At the r2SCAN+rVV10 level, an adsorbed Mo monomer on compressively strained Ti(0001) (1.5%, biaxial) (remark: not checked against measurements; functionals disagree on its spin) shows an adatom migration barrier for hopping in the most favorable direction of 0.033 eV. According to rev-vdW-DF2, Re/1T-HfS2 monolayer (single adatom) (remark: the same calculation in r2SCAN+rVV10 missed its lab check on barriers) has an adatom migration barrier for hopping in the most favorable direction of 0.708 eV. According to DFT (PBEsol), Y/Pt(111) (single adatom) (remark: the same calculation in r2SCAN+rVV10 missed its lab check on barriers) has an adatom migration barrier for hopping in the most favorable direction of 0.156 eV. At the r2SCAN+rVV10 level, Bi/Mo(100) (single adatom) (remark: this method missed its lab check on barriers; the slab's magnetism may be an artefact) shows an adatom migration barrier for hopping in the most favorable direction of 0.945 eV. At the RPBE level, a single Sn adatom on bare CoSi2(111), ending in a Si-Co-Si trilayer (remark: the same calculation in r2SCAN+rVV10 missed its lab check on barriers) shows an adatom migration barrier for hopping in the most favorable direction of 0.649 eV. According to HSE06//r2SCAN+rVV10, a single Ir adatom on monolayer h-BN (remark: the same calculation in r2SCAN+rVV10 missed its lab check on barriers; functionals disagree on its spin) has an adatom migration barrier for hopping in the most favorable direction of 0.083 eV. According to DFT (PBEsol), a single Mn adatom on Ir(110) (remark: the same calculation in r2SCAN+rVV10 missed its lab check on barriers) has an adatom migration barrier for hopping in the most favorable direction of 0.532 eV, a hopping diffusion barrier along the second easiest direction of 1.376 eV and an activation energy for adatom exchange with a surface atom of 1.155 eV. According to r2SCAN+rVV10, Co/Pd(2 ML)/Ru(0001) (single adatom, pseudomorphic film) (remark: not checked against measurements; the added element's arrangement is assumed) has an adatom migration barrier for hopping in the most favorable direction of 0.118 eV. At the r2SCAN+rVV10 level, an isolated F adatom on the bare TaC(100) surface (remark: this method missed its lab check on barriers) shows an adatom migration barrier for hopping in the most favorable direction of 1.208 eV. At the rev-vdW-DF2 level, an isolated Mn adatom on the bare InAs(110) surface (remark: the same calculation in r2SCAN+rVV10 missed its lab check on barriers; the adatom is metastable, as it's lower once it enters or rearranges the surface; it may sink or react before it hops) shows an adatom migration barrier for hopping in the most favorable direction of 0.398 eV and a hopping diffusion barrier along the second easiest direction of 1.150 eV. At the r2SCAN+rVV10 level, an adsorbed Ni monomer on compressively strained Al(111) (1.5%, biaxial) (remark: not checked against measurements) shows an adatom migration barrier for hopping in the most favorable direction of 0.049 eV and an activation energy for adatom exchange with a surface atom of 0.563 eV. At the r2SCAN+rVV10 level, Sn/Pd(111) (single adatom) (remark: this method missed its lab check on barriers; the slab's magnetism may be an artefact) shows an adatom migration barrier for hopping in the most favorable direction of 0.140 eV. According to r2SCAN+rVV10, O/Rh(100) (single adatom) (remark: this method missed its lab check on barriers; the program warned about an electronic state) has an adatom migration barrier for hopping in the most favorable direction of 0.256 eV. According to RPBE, a single Co adatom on one layer of pseudomorphic Zn on Cu(100) (remark: not checked against measurements; a lower site may have been missed; the adatom is metastable, as it's lower once it enters or rearranges the surface; the adatom is partly embedded, or the surface buckles under it; the added element's arrangement is assumed) has an adatom migration barrier for hopping in the most favorable direction of 0.436 eV and an activation energy for adatom exchange with a surface atom of 0.396 eV. According to r2SCAN+rVV10, a single Al adatom on 4H-SiC(0001) with one H bonded to each top Si atom (remark: this method missed its lab check on barriers; may depend on the cell and k-mesh) has an adatom migration barrier for hopping in the most favorable direction of 0.023 eV. At the HSE06//r2SCAN+rVV10 level, a single Mo adatom on monolayer WS2 under 1.5% of biaxial tension (remark: the same calculation in r2SCAN+rVV10 missed its lab check on barriers; the adatom is metastable, as it's lower once it enters or rearranges the surface; functionals disagree on its spin) shows an adatom migration barrier for hopping in the most favorable direction of 0.037 eV. According to r2SCAN+rVV10, an isolated Zr adatom on the bare MgO(100) surface (remark: this method missed its lab check on barriers; assumes that the spin changes freely along the path; functionals disagree on its spin) has an adatom migration barrier for hopping in the most favorable direction of 0.651 eV. At the r2SCAN+rVV10 level, Zr/Au(111) (single adatom) (remark: this method missed its lab check on barriers; the adatom is metastable, as it's lower once it enters or rearranges the surface) shows an adatom migration barrier for hopping in the most favorable direction of 0.066 eV and an activation energy for adatom exchange with a surface atom of 0.263 eV. According to r2SCAN+rVV10, Si/Hf(0001) (single adatom) (remark: this method missed its lab check on barriers; the slab's magnetism may be an artefact) has an adatom migration barrier for hopping in the most favorable direction of 0.282 eV. According to r2SCAN+rVV10, Ru/1T-HfSe2 monolayer (single adatom) (remark: this method missed its lab check on barriers; the search for paths was incomplete; assumes that the spin changes freely along the path) has an adatom migration barrier for hopping in the most favorable direction of 0.948 eV.